Crystal & Space group & Functional & Rigidity modulus [GPa] & E [GPa] \\
\hline
LiMo4Co5Ge5 & I-4 & r2SCAN+rVV10 & 99 & 253 \\
trigonal Li$_{3}$Nb$_{6}$O$_{11}$ & P$\bar{3}$m1 & r²SCAN & 65.9 & 168 \\
trigonal Cl$_{6}$Fe$_{3}$LiO$_{2}$ & P$\bar{3}$m1 & r2SCAN+U+rVV10 & 17 & 45 \\
monoclinic ordered In$_{0.5}$Ga$_{1.5}$O$_{3}$ & Cm & r²SCAN & 56 & 141 \\